PBEsol run on Sr2Cu2CoO2S2 (I4/mmm), (100) surface, 5.7 Å film finished: magnetic moment = 0.26 μB/atom
r2SCAN run on Bi1 In3 S1 Se1 Te4 (Cm) (remark: doubtful: it includes the strain energy of another functional's geometry) finished: energy of mixing from In4SSeTe4 and Bi4SSeTe4 in the Cm structure = 4.235 meV/atom
r2SCAN run on α-Cr5Al8, point defect Si(Al) (next to 9 Al and 3 Cr), 1 in 16 (remark: doubtful: the cells may be in different spin or electronic states, so their differences needn't come from the stated change) finished: lattice constant a = 12.82 Å, lattice constant c = 7.875 Å, change in volume per atom = -3.108 %
HSE06 run on yttrium scandium nitride YSc2N3 (P21/m) finished: volume = 12.4 Å³/atom
r2SCAN run on Ca3Cu7Mg2 (R-3m) finished: volume = 17.6 Å³/atom
DD-PBE0 run on O7 Sb1 Y3 (Cmcm), point defect As(Sb), 1 in 4 finished: calculated widest gap near the Fermi level = 5.720 eV, calculated gap between filled and empty levels = 5.720 eV
HSE06 run on Co8N (Fm-3m), (111) surface, 12.3 Å film (remark: doubtful: the cells may be in different spin or electronic states, so their differences needn't come from the stated change) finished: magnetic moment = 1.62 μB/atom
LMBJ run on As3 Ca2 Li8 P1 (Pm) finished: calculated band gap = 1.69 eV
LDA run on Al5 As3 Ga2 P4 (P1), neutral point defect v(Al) (site 5 of 5), 28-atom cell (remark: doubtful: the moment doesn't fit the electron count, so bands are partly filled on this k-mesh) finished: calculated widest gap near the Fermi level = 1.224 eV, calculated gap between filled and empty levels = 0.000 eV
EAM (force field) run on Ta4Mo3 intermetallic (C2/m), (100) facet, 15.2 Å film finished: surface energy = 2.56 J/m2
HSE06+D3(BJ) run on 2H-NbSe2 (P63/mmc), point defect Zr(Nb), 1 in 8 (remark: doubtful: it includes the strain energy of another functional's geometry) finished: substitution energy = -1.11 eV
r2SCAN run on ScNi2Ga intermetallic (Fm-3m), point defect Ti(Sc), 1 in 8 finished: lattice constant a = 5.969 Å, mean distance from the doped site to its 8 nearest neighbours = 2.495 Å, change in volume per atom = -0.913 %
r2SCAN run on SiS2, (010) film, about 12 Å thick, with Se for the outermost S finished: calculated smallest direct gap = 2.638 eV
HSE06+BSE run on O6 Se2 Te1 (P21/c) finished: median energy of the optical transitions = 4.779 eV
N12 run on titanium palladium sulfide Ti4PdS8 (F-43m), neutral point defect v(Pd), 52-atom cell, from the pure elements finished: formation energy = 0.06 eV
PBEsol run on titanium germanide Ti3Ge2 (P4/mbm), neutral point defect Ge(Ti) (4-fold site), 30-atom cell finished: density of states within about 0.4 eV of the Fermi level = 0.718 states/eV per atom
PET-OMat-S (machine-learned potential) run on Fe5Co6Al intermetallic (Immm), (001) facet, 17.9 Å film finished: surface energy = 2.43 J/m2
PBEsol run on rubidium calcium chloride RbCa2Cl5 (Immm), neutral point defect O(i), 32-atom cell finished: calculated widest gap near the Fermi level = 3.912 eV, calculated gap between filled and empty levels = 3.912 eV
HSE06 run on Ru5Co (R32), (10-10) surface, 6.6 Å film finished: magnetic moment = 0.92 μB/atom
vdW-DF-C09 run on Ti2Rh intermetallic (I4/mmm) finished: calculated band gap = 0.00 eV [measured: Ti2Rh (phase not stated): band gap = 0 eV (a metal, no gap)]
BEEF-vdW run on YZr2Ga9 intermetallic (P4/mmm), neutral point defect C(i), 24-atom cell, from the pure elements (remark: doubtful: it includes the strain energy of another functional's geometry) finished: formation energy = 2.07 eV
PBEsol run on BaSr2Ca4 intermetallic (P3m1), (11-20) facet, 10.0 Å film finished: surface energy = 0.47 J/m2
PET-OMat-S (machine-learned potential) run on BaCuBiAs (P4/nmm), neutral Ba vacancy, 32-atom cell, from the pure elements finished: formation energy = 3.32 eV
HSE06 run on La5Pd2Ga intermetallic (Fmmm), neutral point defect Ga(i), 32-atom cell, from the pure elements (remark: doubtful: it includes the strain energy of another functional's geometry) finished: formation energy = -0.25 eV
PBEsol run on SrCaMg2Ag4 intermetallic (Pmm2) (remark: doubtful: the cell and its end members may not have kept one structure) finished: energy of mixing from SrCaAg6 and SrCaMg6 in the Pmm2 structure = -102.7 meV/atom
r2SCAN run on Al1 As1 B2 P2 (I-4m2), (100) facet, 6.9 Å film finished: mean distance to the nearest neighbour = 2.048 Å, distance between the film's outermost nuclei = 5.642 Å, shortest distance between two atoms = 1.905 Å
LDA run on Ti2Co2Cu intermetallic (P4/mbm), (100) facet, 10.0 Å film finished: density of states within about 0.2 eV of the Fermi level = 0.962 states/eV per atom
SOGGA run on Sc1 Se1 Te1 (Cmcm), (010) facet, 21.7 Å film (remark: doubtful) finished: density of states within about 0.2 eV of the Fermi level = 0.611 states/eV per atom
PBEsol run on Ag2PO4 (Fddd), (001) surface, 11.8 Å film finished: density of states within about 0.2 eV of the Fermi level = 0.473 states/eV per atom
optB88-vdW run on Hf1 S2 Se3 Te1 Zr2 (Cm) (remark: doubtful: it includes the strain energy of another functional's geometry) finished: formation energy = -1.49 eV/atom
MS2 run on TaMn4Rh intermetallic (F-43m), substitutional vanadium impurity at the manganese site, 1 in 16 (remark: doubtful: the average over energy may be far from the value at the Fermi level itself, and can even change the other way) finished: density of states within about 0.4 eV of the Fermi level = 1.090 states/eV per atom
r2SCAN run on Ti2AlC MAX phase (P63/mmc), Sc substituting for Ti, 25% Sc finished: density of states within about 0.4 eV of the Fermi level = 0.453 states/eV per atom